{"compound": "MgGeP2", "space_group": "I-42d", "method": "r2SCAN", "mean sound velocity (Debye average) [km s⁻¹]": 3.78, "maximum sound velocity over all directions [km s⁻¹]": 6.72, "speed of the slowest acoustic mode in its slowest direction [km s⁻¹]": 2.58, "polycrystalline acoustic impedance [MRayl]": 18.8, "Cahill minimum thermal conductivity κ_min at 300 K [W/m·K]": 0.82}
{"compound": "HgCdSeS", "space_group": "#160", "method": "r2SCAN", "mean sound velocity (Debye average) [km s⁻¹]": 1.71, "maximum sound velocity over all directions [km s⁻¹]": 3.65, "speed of the slowest acoustic mode in its slowest direction [km s⁻¹]": 1.13, "polycrystalline acoustic impedance [MRayl]": 21.9, "Cahill minimum thermal conductivity κ_min at 300 K [W/m·K]": 0.38}
{"compound": "InSb(P₂O₇)₂", "space_group": "#33", "method": "r2SCAN", "mean sound velocity (Debye average) [km s⁻¹]": 4.01, "maximum sound velocity over all directions [km s⁻¹]": 6.66, "speed of the slowest acoustic mode in its slowest direction [km s⁻¹]": 3.27, "polycrystalline acoustic impedance [MRayl]": 22.2, "Cahill minimum thermal conductivity κ_min at 300 K [W/m·K]": 1.14}
{"compound": "chalcopyrite ZnSnP₂", "method": "r2SCAN", "mean sound velocity (Debye average) [km s⁻¹]": 3.41, "maximum sound velocity over all directions [km s⁻¹]": 5.71, "speed of the slowest acoustic mode in its slowest direction [km s⁻¹]": 2.53, "polycrystalline acoustic impedance [MRayl]": 24.2, "Cahill minimum thermal conductivity κ_min at 300 K [W/m·K]": 0.74}
{"compound": "pyrophanite (MnTiO₃)", "space_group": "#148", "method": "r²SCAN+U", "mean sound velocity (Debye average) [km s⁻¹]": 4.31, "maximum sound velocity over all directions [km s⁻¹]": 8.36, "speed of the slowest acoustic mode in its slowest direction [km s⁻¹]": 3.25, "polycrystalline acoustic impedance [MRayl]": 35.1, "Cahill minimum thermal conductivity κ_min at 300 K [W/m·K]": 1.34}
{"compound": "HgGaSbTe", "space_group": "R3m", "method": "r2SCAN", "mean sound velocity (Debye average) [km s⁻¹]": 2.02, "maximum sound velocity over all directions [km s⁻¹]": 3.75, "speed of the slowest acoustic mode in its slowest direction [km s⁻¹]": 1.48, "polycrystalline acoustic impedance [MRayl]": 22.6, "Cahill minimum thermal conductivity κ_min at 300 K [W/m·K]": 0.38}
{"compound": "triclinic CaGe₂O₅", "method": "r2SCAN", "mean sound velocity (Debye average) [km s⁻¹]": 4.02, "maximum sound velocity over all directions [km s⁻¹]": 8.01, "speed of the slowest acoustic mode in its slowest direction [km s⁻¹]": 2.18, "polycrystalline acoustic impedance [MRayl]": 32.8, "Cahill minimum thermal conductivity κ_min at 300 K [W/m·K]": 1.26}
{"compound": "BaY2O4", "space_group": "Pnma", "method": "r2SCAN", "mean sound velocity (Debye average) [km s⁻¹]": 3.69, "maximum sound velocity over all directions [km s⁻¹]": 6.74, "speed of the slowest acoustic mode in its slowest direction [km s⁻¹]": 3.13, "polycrystalline acoustic impedance [MRayl]": 34.7, "Cahill minimum thermal conductivity κ_min at 300 K [W/m·K]": 0.98}
{"compound": "orthorhombic ZnAs", "method": "r2SCAN", "mean sound velocity (Debye average) [km s⁻¹]": 3.01, "maximum sound velocity over all directions [km s⁻¹]": 4.93, "speed of the slowest acoustic mode in its slowest direction [km s⁻¹]": 2.28, "polycrystalline acoustic impedance [MRayl]": 28.1, "Cahill minimum thermal conductivity κ_min at 300 K [W/m·K]": 0.72}
{"compound": "perovskite BiInO₃", "space_group": "#33", "method": "r2SCAN", "mean sound velocity (Debye average) [km s⁻¹]": 2.61, "maximum sound velocity over all directions [km s⁻¹]": 4.81, "speed of the slowest acoustic mode in its slowest direction [km s⁻¹]": 1.81, "polycrystalline acoustic impedance [MRayl]": 38.5, "Cahill minimum thermal conductivity κ_min at 300 K [W/m·K]": 0.80}
{"compound": "ordered Mg₀.₅Zn₀.₅S", "space_group": "#33", "method": "r2SCAN", "mean sound velocity (Debye average) [km s⁻¹]": 3.29, "maximum sound velocity over all directions [km s⁻¹]": 6.17, "speed of the slowest acoustic mode in its slowest direction [km s⁻¹]": 2.72, "polycrystalline acoustic impedance [MRayl]": 17.6, "Cahill minimum thermal conductivity κ_min at 300 K [W/m·K]": 0.77}
{"compound": "Ga₅As₃Te₃", "space_group": "#25", "method": "r²SCAN+rVV10", "mean sound velocity (Debye average) [km s⁻¹]": 2.68, "maximum sound velocity over all directions [km s⁻¹]": 4.54, "speed of the slowest acoustic mode in its slowest direction [km s⁻¹]": 1.85, "polycrystalline acoustic impedance [MRayl]": 23.1, "Cahill minimum thermal conductivity κ_min at 300 K [W/m·K]": 0.54}